r2SCAN+rVV10 predicts that a 6-atom W cluster on bare β-Si₃N₄(0001) (lowest in energy among the heaped or upright isomers) (remark: the surface is metastable, as it has a lower form) has a smallest W-W separation within the cluster of 2.35 Å, a distance to the nearest surface N atom of 1.93 Å, a total Bader charge of the cluster of 3.65 e, a Hirshfeld net spin population N↑ − N↓ of the cluster of 0.1 μB and an E_adh, frozen free-cluster reference (positive = bound) of 23.66 eV.
RPBE predicts that a niobium substitutional on titanium (NbTi) in Si₂Ti [Fddd, No. 70] (a < b < c) (remark: not checked against measurements) has a ΔEf relative to the most stable Nb site (Ti-rich limit set by E_f = 0 for a native defect) of 0.00 eV, a ΔEf relative to the most stable Nb site (Si-rich limit set by E_f = 0 for a native defect) of 0.00 eV and a relative formation energy of Nb (most stable site = 0) at chemical potentials midway between the two limits of 0.00 eV.
HSE06 ΔSCF on r2SCAN+rVV10 geometries gives a C atom (in C8H8O2Ru; bonded to H, 2 C and Ru; one of 4 alike) of the adsorbed product of the step Ru(chd)(CO)3 → Ru(chd)(CO)2* + CO (chd = 1,3-cyclohexadiene) on hydroxylated monoclinic HfO₂ (1̄11) facet with 2.3 terminal OH and 2.3 μ-OH groups per nm² (adsorbed at a surface density of 0.76 × 10¹⁴ per cm²) (remark: its lab check passed, but had no case like this; the product may have lower forms) a C 1s BE (vs. E_vac of the adsorbate-free surface, one-point calibration to experiment) of 289.33 eV.
RPBE//PBE0-D3(BJ) gives the gas-phase reaction MoOCl3 → MoCl3 + O (remark: not checked against measurements) a molar enthalpy of reaction at 298 K of 615.8 kJ/mol.
HSE06 predicts that a platinum substitutional on silicon (PtSi) in zinc-blende Ge₀.₅Si₀.₅ (atoms exchanged with reservoirs of the pure elements) (remark: a hybrid suits this metal reservoir poorly; not checked against measurements) has a midgap formation energy of 0.74 eV, a q minimizing the formation energy E_f(q) at EF = Eg/2 above the VBM of 0.00 e, a charge-state +1 formation energy (EF at the VB maximum) of 0.51 eV, a charge-state 0 formation energy (EF at the VB maximum) of 0.74 eV and a charge-state -1 formation energy (EF at the VB maximum) of 1.52 eV.
r2SCAN + a Boltzmann size-effect model predicts that phi-AgIn₂ [I4/mcm, No. 140] (J ∥ [101̄] on (111), single crystal, Fuchs-Sondheimer-type diffuse surfaces with p = 0) (remark: not checked against measurements; its bulk resistivity comes from a calculation that missed its lab check) has an electrical resistivity as a 5 nm thin film at 295 K of 23.5 μΩ·cm, an electrical resistivity as a 10 nm thin film at 295 K of 18.0 μΩ·cm and an electrical resistivity as a 20 nm thin film at 295 K of 15.3 μΩ·cm.
HSE06 predicts that the vacancy-arsenic pair (VN–AsN) in hexagonal GaN (lowest formation energy configuration for each q) (remark: not checked against measurements) has a lowest principal elastic dipole moment at charge 0 (positive sign: defect expands the lattice) of 13.1 eV, an intermediate eigenvalue of the elastic dipole tensor in charge state 0 (positive for lattice expansion) of 14.8 eV and a P1 in the 0 charge state (elastic dipole principal values ordered P1 ≥ P2 ≥ P3, positive for dilatation of the crystal) of 27.3 eV.
HSE06+D3(BJ)//r2SCAN+rVV10 gives Cu_4 cluster supported on a WS₂ monolayer (without surface reaction) (remark: the same calculation in r2SCAN+rVV10 missed its lab check) an energy of the heaped or upright form less the flat-lying form of 0.04 eV.
B2GP-PLYP-D3(BJ)//ωB97X-D3(BJ) gives the gas-phase dissociative ionization e⁻ + Nb(OEt)2 → Nb(OEt)⁺ + OEt + 2 e⁻ (remark: not checked against measurements; a structure keeps a stray imaginary mode) a reaction threshold energy from thermochemistry at 0 K of 11.21 eV.
r2SCAN-D4//ωB97X-D3(BJ) predicts that the gas-phase dissociation MoCpCl2 → MoCpCl + Cl (remark: not checked against measurements) has a bond dissociation energy at 0 K of 4.03 eV.
r2SCAN + a Boltzmann size-effect model gives BPd₂ [Pnnm, No. 58] (J ∥ [100] on (001), single crystal, Fuchs-Sondheimer-type diffuse surfaces with p = 0) (remark: not checked against measurements; its bulk resistivity comes from a calculation that missed its lab check) an electrical resistivity as a 5 nm thin film at 295 K of 16.9 μΩ·cm, an electrical resistivity as a 10 nm thin film at 295 K of 13.3 μΩ·cm and an electrical resistivity as a 20 nm thin film at 295 K of 11.5 μΩ·cm.
LDA gives rutile-type TiO₂ with 6 Sn substituted for Ti per 8 formula units (one SQS supercell, lattice relaxed at 0 GPa, space group Imm2, axes as in ideal rutile with a ≤ b) (remark: not checked against measurements; functionals disagree on whether it's polar; undoped rutile TiO2 comes out much too soft; includes local shifts around the defects) an average polar displacement of Ti along a of 0.000 Å, an average polar displacement of Ti along b of 0.000 Å, an average polar shift of Ti in the c direction of 0.014 Å and a P_ionic from formal oxidation states of 0.7 μC/cm2.
r²SCAN gives Zn on In's site in bixbyite In2O3 [Ia-3] (charge -1, on the In site with 6 O at 2.18 Å, atom: O with 3 In at 2.11 to 2.20 Å and 1 Zn at 2.17 Å, 2.2 Å from the defect) a ground-state Bader charge of O of -1.28 e and a Δq_Bader(O) relative to the pristine bulk of 0.01 e.
r²SCAN gives a carbon substitutional on oxygen (CO) in beta-Ga₂O₃ [C2/m, No. 12] (O sublattice position coordinated by 3 Ga atoms, mean separation 1.87 Å, total spin magnetization 1 μB (charge state +5), 0 μB (charge state +4)) (remark: it has rearranged away from the named sites; the same atoms are lower as another defect; an unsure charge correction; one charge would lose its carrier to a band; this method missed its lab check) a (5+/4+) defect level above the top of the valence band of -0.30 eV and a (5+/4+) defect level below the bottom of the conduction band of 3.32 eV.
r2SCAN+rVV10 predicts that AlN(0001) with NH₂ on three of every four top Al atoms and NH₃ on the fourth, with adsorbed AsH₃ (1.00 intact molecules per nm²) (remark: the slab has an unscreened polarization field) has a surface distortion energy of 0.00 eV, an energy cost of distorting the adsorbate from its free geometry to its adsorbed geometry of 0.00 eV, an interaction energy of the deformed adsorbate and surface of -0.23 eV, a nonlocal dispersion component of E_ads of -0.13 eV, a change in zero-point energy upon adsorption of 0.03 eV and a highest-frequency harmonic mode of the adsorbate of 2203 cm-1.
r2SCAN-D4//ωB97X-D3(BJ) gives the NH₂⁻ + SnF(NH₂)₂ fragmentation channel in DEA to gaseous SnF(NH₂)₃ (remark: not checked against measurements) a reaction threshold energy from thermochemistry at 0 K of 2.24 eV.